First-principles data

Task: estimate the PBEsol on r²SCAN geometries result for a Ge atom occupying a Cu lattice site (Ge$_\text{Cu}$) in copper dialuminide (CuAl$_{2}$) (I4/mcm) (rich limits from the elemental reference phases or the onset of spontaneous vacancy formation, neglecting secondary compound phases) (remark: not checked against measurements).
Answer: defect formation energy of dissolved Ge, Cu-rich chemical potentials, bulk Ge reference 1.01 eV and defect formation energy of dissolved Ge, Al-rich chemical potentials, bulk Ge reference 0.48 eV

Task: estimate the B2GP-PLYP-D3(BJ)//ωB97X-D3(BJ) result for the gas-phase DI channel e⁻ + GeH$_{3}$Br → 2e⁻ + GeH$_{2}$Br⁺ + H (remark: not checked against measurements).
Answer: thermodynamic threshold energy at 0 K 11.23 eV

Task: estimate the HSE06 + Boltzmann transport with a constant relaxation time result for face-centered tetragonal indium metal (r²SCAN geometry) (remark: the same calculation in r2SCAN missed its lab check on Hall coefficients for a constant mean free path; the mean Hall coefficient's sign depends on the scattering that is assumed).
Answer: 295 K ordinary Hall coeff. (low field, B along a, − for electrons, + for holes) -0.409 ×10⁻¹⁰ m³/C, low-field ordinary Hall coefficient R$_{H}$ at 295 K for B ∥ c 0.261 ×10⁻¹⁰ m³/C and direction-averaged ordinary low-field Hall coefficient R$_{H}$ at 295 K (negative for electrons) -0.186 ×10⁻¹⁰ m³/C

Q: What does r²SCAN give for interstitial oxygen in amorphous In$_{2}$O$_{3}$ (peroxide dumbbell when relaxed at charge 0, O–In bonds of 2.15/2.40 Å at one end and 2.20/2.23/2.26 Å at the other) (remark: a learned potential made the glass; not checked against measurements, and a related check on crystals missed; a single hole may be bound too weakly; one site in one model)?
A: The transition level ε(0/−) measured down from the CBM is 0.14 eV, the transition level ε(−/2−) measured down from the CBM is 0.69 eV, the transition level ε(0/−) measured from the VBM is 0.81 eV and the transition level ε(−/2−) measured from the VBM is 0.26 eV.